[ωB97M-V//ωB97X-D3(BJ)] gas-phase reaction of Ir(CH2CHCH2)(CO)3 with HCl giving the oxidative-addition product IrH(CH2CHCH2)Cl(CO)3 (remark: this method missed its lab check on activation energies): activation enthalpy at 298 K relative to the separated reactants on the singlet surface = 99.5 kJ mol⁻¹
[DFT (r2SCAN)] InGaZnO4 in a low-density amorphous state at 5.53 g/cm³, O atom (neighbours Zn at 1.95 Å (which has 4 O), Zn at 1.95 Å (5 O), In at 2.04 Å (5 O); 2.46 Å from the defect) at interstitial H (charge -1; as H on metal; nearest metals In at 1.7 Å, Zn at 2.7 Å, In at 2.7 Å, Zn at 3.9 Å and Ga at 3.9 Å) (remark: such values missed their lab check; a learned potential made the glass; usually not the lowest form at this charge; includes a lasting rearrangement of the glass): ¹⁷O quadrupole coupling C_Q (eQV_zz/h) = 4.68 MHz, EFG asymmetry parameter η = 0.67
[hybrid DFT (HSE06)] wurtzite aluminium nitride, point defect Vac_N, charge 0, spin 1/2, about Cs symmetry, nucleus: N with 4 Al at 1.88 to 1.90 Å, 4.82 Å from the atom with the most spin, mean of 2 alike: ¹⁴N principal hyperfine coupling constant (smallest in magnitude) = 13.4 MHz, intermediate-magnitude principal value of the ¹⁴N hyperfine tensor = 13.5 MHz, principal ¹⁴N hyperfine coupling constant of largest magnitude = 18.1 MHz, core-polarization contribution to the ¹⁴N isotropic hyperfine coupling constant = -1.19 MHz
[a collision-limit estimate on ωB97M(2)//PBE0-D3(BJ)] gas-phase reaction W(CO)5(SMe2) → W(CO)4(SMe2) + CO (remark: not checked against measurements): log10 k∞ (s⁻¹), upper bound, 200 °C = -1.7, log10 k∞ (s⁻¹), upper bound, 300 °C = 1.8, log10 k∞ (s⁻¹), upper bound, 400 °C = 4.2
[r2SCAN on r2SCAN+rVV10 geometries] clean Ru(0001), C atom (in CH3; bonded to 3 H, and to 3 Ru of the surface) of the adsorbed product of the step SiMe3* → SiMe2* + Me* (earlier: SiMe3(NMe2) dissociates at its bond to NMe2), surface coverage 0.99 nm⁻² (remark: the product may have lower forms): atoms-in-molecules (AIM) charge on C in the ground state = -0.42 e, final-state Bader charge of C, including the core-hole charge = -1.20 e, Bader electron gain ΔN of the adsorbate in response to core ionization (overestimates the transferred charge) = 0.74
[harmonic transition-state theory on rev-vdW-DF2] CH3N(CH3)CH2CN(CH3)CH3* dissociation into CH3N(CH3)CH2C* and N(CH3)2* on the Al/Ni-terminated NiAl(110) surface (remark: this method missed its lab check on barriers): log10 of the rate constant of the forward reaction in s⁻¹ at 200 °C = 7.7, log10 of the rate constant of the forward reaction in s⁻¹ at 300 °C = 8.7, log10 of the rate constant of the forward reaction in s⁻¹ at 400 °C = 9.5, log10 of the backward rate constant in site⁻¹ s⁻¹ at 300 °C and unit coverages = 5.4
[transition-state theory on rev-vdW-DF2//r2SCAN+rVV10] amorphous HfO2 with 6.7 OH/nm², reaction C6H6N* + H* → aniline at a full inhibitor layer of aniline (bound by aniline + OH* → C6H6N* + H2O; 4.2 per nm²), in-plane cell area 1.19 nm² (remark: r2SCAN+rVV10 missed its lab check on layers' densities and losses; a higher saddle may lie on the way; an unconfirmed saddle; one patch of a glass that a learned potential made; with estimated vibrations): Arrhenius activation energy Ea,f of the forward step, T = 250 °C = 0.67 eV, log10 of the first-order rate constant of the forward reaction in s⁻¹ at 250 °C = 7.0, log10 of the backward rate constant (s⁻¹) at 250 °C = 2.7
[RPBE-D3(0) on r2SCAN+rVV10 geometries] isolated N2 molecule on unsupported graphene with a V10 pore (two fused hexagons removed) terminated by 8 H atoms, one per edge atom (remark: r2SCAN+rVV10 missed its lab check on the few such cases measured; partly strain, at r2SCAN+rVV10's lattice constant): energy difference between the permeation transition state and the physisorbed state = 0.13 eV
[r2SCAN-D4//ωB97X-D3(BJ)] the gas-phase dissociation In(CH2SiMe3)Cl2 → In(CH2SiMe3)Cl + Cl (remark: not checked against measurements): BDE(0 K) = 3.85 eV
[r2SCAN+rVV10] AlCl3/TiN(100) adsorption system with a bare substrate, adsorbed as the whole molecule, 0.86 per square nanometre (remark: this method missed its lab check): adsorption energy with respect to 1/2 Al2Cl6(g) = -2.29 eV
[optB88-vdW//rev-vdW-DF2] the reaction Mo(PhEt)2* + O* → Mo(PhEt)* + cyclo[C(CH2CH3)(O)CHCHCHCHCH]* on Mo(110) precovered with 4.6 O per nm², 1.75 nm² cell, PhEt: ethylbenzene (remark: the same calculation in rev-vdW-DF2 missed its lab check on clean surfaces' barriers; the clean surface's value is doubtful; only an estimate, as no saddle converged; the clean surface's cell may differ in width; it binds differently on the clean surface): change in transition-state energy from the clean surface, with both energies relative to the gas = 0.21 eV
[optB88-vdW//r2SCAN+rVV10] amorphous SiO2 with 4.1 OH/nm², (2,4-dimethylpentadienyl)(ethylcyclopentadienyl)ruthenium adsorbed on a full inhibitor layer of acetic acid (bound by AcOH + OH* → C2H3O2* + H2O; 3.4 per nm²), less one molecule per cell,, in-plane cell area 1.45 nm² (remark: not checked against measurements; one patch of a glass that a learned potential made; the slab has a lower form): adsorption energy of the intact molecule, negative when bound = -1.06 eV